| crystal | system | theory | effective coordination number (ECN) of N | mean bond distance of N to its bonded neighbours [Å] |
|---|---|---|---|---|
| zb-GaN:Be,Sn with Be on 4.17% and Sn on 4.17% of cation sites | zero pressure, one Ga44Be2Sn2N48 SQS | r²SCAN+rVV10 | 4.0 | 1.942 |
| zinc blende AlN with Ga on 8.33% of the cation sites and Y on 8.33% of the cation sites | stress-free, one quasi-random Al40Ga4Y4N48 cell | r²SCAN+rVV10 | 3.8 | 1.913 |